First-principles data

Ti₂RuAl₅ in #123
functional: DFT (PBEsol)
ΔHf: -0.35 eV per atom